Calculations on R3m KNO3(11-20) on top of I-42d CuGaSe2(101) with r2SCAN+rVV10 with HSE06 band edges yield an Ev(KNO3) - Ev(CuGaSe2) of -3.77 eV and an Ec(KNO3) - Ec(CuGaSe2) of -0.0760 eV.
Calculations on P21/m ZrSe3(001) on Fm-3m BaO(100) with r2SCAN+rVV10 with HSE06 band edges yield an Ev(ZrSe3) - Ev(BaO) of -0.0949 eV and an Ec(ZrSe3) - Ec(BaO) of -2.37 eV.
Calculations on Pnnm PtO2(100) on top of Cmcm YBO3(100), fit 2 with r2SCAN+rVV10 with HSE06 band edges yield an Ev(PtO2) - Ev(YBO3) of 1.09 eV and an Ec(PtO2) - Ec(YBO3) of -3.92 eV.
Calculations on Pnma BaCeO3(101) on top of Fd-3m Si(100) with r2SCAN+rVV10 with HSE06 band edges yield an Ev(BaCeO3) - Ev(Si) of -2.18 eV and an Ec(BaCeO3) - Ec(Si) of 0.603 eV.
With r2SCAN+rVV10 with HSE06 band edges, we obtain for R-3m Ba3Nb2O8(0001) on P63/mmc WSe2(0001) an Ev(Ba3Nb2O8) - Ev(WSe2) of -0.535 eV and an Ec(Ba3Nb2O8) - Ec(WSe2) of 4.24 eV.
With r2SCAN+rVV10 with HSE06 band edges, we obtain for Fd-3m C(100) on Pcca BiGaO3(100) an Ev(C) - Ev(BiGaO3) of 1.57 eV and an Ec(C) - Ec(BiGaO3) of 3.93 eV.
With r2SCAN+rVV10 with HSE06 band edges, we obtain for Fm-3m KI(100) on top of Fm-3m RbI(100) an Ev(KI) - Ev(RbI) of 0.221 eV and an Ec(KI) - Ec(RbI) of 0.326 eV.
With r2SCAN+rVV10 with HSE06 band edges, we obtain for Fm-3m Li2S(110) on top of I-42d CuGaSe2(103), fit 4 an Ev(Li2S) - Ev(CuGaSe2) of -1.57 eV and an Ec(Li2S) - Ec(CuGaSe2) of 1.39 eV.